Calculated properties

Compound  Space group  Case  Functional  Remark  Specific surface energy [J m-2]
orthorhombic In2 Mg1 Sc5  Amm2, orthorhombic  (0 1 1) surface plane  r2SCAN  -  1.2
triclinic cadmium pyroborate (Cd₂B₂O₅)  P1̄, triclinic  (1 0 2̄) surface plane  r2SCAN  -  0.5
tetragonal As4 Ge1 Hg2 Si1  I4̄, tetragonal  (1 0 1) surface plane  PBEsol  -  0.6
monoclinic In5 S12 Tb3  P2₁/m, monoclinic  (0 0 1) surface plane  r2SCAN  -  0.5
orthorhombic Cu1 Si2 Y1  Cmcm, orthorhombic  (0 0 1) surface plane  r2SCAN  -  1.1
orthorhombic Co3 Ni13  Amm2, orthorhombic  (0 1 0) surface plane  r2SCAN+rVV10  -  2.5
In2PbTe  I-42d  (001) surface  r2SCAN+rVV10  perhaps lowered by a distortion  0.4
tetragonal Ti1 W7  P4/mmm, tetragonal  (2 0 1) surface plane  r2SCAN+rVV10  -  4.1
tetragonal As4 Cd1 In2 Sn1  I4̄2m, tetragonal  (1 0 2) surface plane  r2SCAN  -  0.6
rhombohedral Cr1 F6 Mo1  R3̄, rhombohedral  (101̄4) surface plane  r2SCAN+U  -  1.3
orthorhombic Ce1 O8 U3  Cmmm, orthorhombic  (1 1 0) surface plane  r2SCAN  -  0.8
orthorhombic Cu2 Mn1 S3  Fdd2, orthorhombic  (0 2 1) surface plane  r2SCAN  -  0.6
orthorhombic Cr1 Cu1 S4 Sn1  Imma, orthorhombic  (0 1 0) surface plane  r2SCAN  -  0.7
tetragonal Ga1 Zr2  I4/mcm, tetragonal  (1 0 1) surface plane  r2SCAN  -  1.8
chalcopyrite-type zinc tin antimonide  -  (0 0 1) surface plane  r2SCAN  -  0.6
orthorhombic Ga1 S1 Sc2  Cmcm, orthorhombic  (1 1 1) surface plane  r2SCAN+rVV10  -  1.1
tetragonal yttrium tetraboride (YB₄)  P4/mbm, tetragonal  (2 1 1) surface plane  r2SCAN  -  2.2
trigonal Lu2 O6 U1  P321, trigonal  (303̄2) surface plane  r2SCAN  -  1.1
tetragonal Fe1 Pd4  I4/m, tetragonal  (2 3 1) surface plane  r2SCAN  -  1.7
cubic La3 O1 Ti1  Pm3̄m, cubic  (1 1 0) surface plane  r2SCAN+rVV10  -  1.2
DyFe4Be  P6/mmm  (10-11) surface  r2SCAN  -  2.1
orthorhombic Bi1 In2 S4  Imma, orthorhombic  (0 1 1) surface plane  r2SCAN+rVV10  -  0.3
orthorhombic lithium aluminum selenide (LiAlSe₂)  Pna2₁, orthorhombic  (0 1 1) surface plane  r2SCAN  -  0.5
orthorhombic Ge1 Y2  Pnma, orthorhombic  (1 0 1) surface plane  r2SCAN+rVV10  -  1.2